1. MgCdSSe (space group Pmc21), (010) surface, 14.4 Å film: mTASK calculated Eg 3.52 eV
2. kotulskite (palladium monotelluride), Se_Pd, site fraction 1/16: r2SCAN+D3(BJ)-ATM substitutional energy 1.80 eV
3. Ti2TaMn (space group P4/mmm), (110) surface, 12.6 Å film: DFT-r2SCAN specific surface energy 2.40 J/m^2
4. Hf2GaC (space group P63/mmc): DFT-PBEsol lowest Γ-point phonon frequency excluding acoustic modes (imaginary reported as negative) 52.69 1/cm
5. TaNb2W2Mo, film with its surfaces parallel to the (100) planes, thickness ≈ 10 Å, indices referred to the ordered cell, Ti substituted for the outermost Mo: DFT-r2SCAN calculated Eg 0.00 eV
6. Pt2AuZn7 (space group P3m1), (11-20) surface, 4.3 Å film: vdW-DF3-opt1 (remark: doubtful: it includes the strain energy of another functional's geometry) specific surface energy 1.00 J/m^2
7. KCr3O8 (space group P-1), neutral O interstitial, 36-atom cell: DFT-HSE06 calculated largest energy gap near the Fermi level 2.641 eV, calculated E_gap (HOMO-LUMO) 2.641 eV, net magnetic moment of the simulation cell (spin only) 9 μ_B, max. atomic spin moment ms 2.518 μ_B
8. Hf2Sn2Ge4SO15 (space group Cm), far configuration: HSE12+SOC calculated largest energy gap near the Fermi level 2.667 eV, calculated E_gap (HOMO-LUMO) 2.667 eV
9. VFe2Pt2 (100) (space group C2/m), 8.9-Å-thick slab: DFT-PBEsol (remark: doubtful) mean distance to the closest neighbouring atom 2.508 Å, film thickness t from the outermost nuclear positions 7.938 Å, minimum interatomic distance 2.435 Å
10. cubic V4GaSe8: DFT-PBEsol electronic density of states near the Fermi level (within about 0.4 eV) 0.443 states/eV per atom, electron spin polarization in an energy window around EF -2.70 %, max. atomic spin moment ms 1.194 μ_B
11. Sc2TeS (11-20) (space group P63/mmc), 5.7-Å-thick slab: DFT-PBEsol calculated Eg 0.00 eV
12. LaIrCoP2 (space group I-4m2), As_P, 25% As substitution: TM electronic density of states near the Fermi level (within about 0.4 eV) 0.652 states/eV per atom
13. SnGe15 (space group Cm): DFT-r2SCAN unit-cell edge length a 7.027 Å, b lattice parameter 4.057 Å, lattice parameter c 26.59 Å
14. HfSnGe2O8 (space group Cmmm): DFT-HSE06 calculated Eg 3.74 eV
15. CaRhSb2 (101) (space group P4/nmm), 7.9-Å-thick slab: v2-sregTM (remark: doubtful) electronic density of states near the Fermi level (within about 0.2 eV) 0.248 states/eV per atom
16. WNi4 (space group C2/m), Pt substituting for Ni, 1 in 24: DFT-HSE06 electronic density of states near the Fermi level (within about 0.4 eV) 0.527 states/eV per atom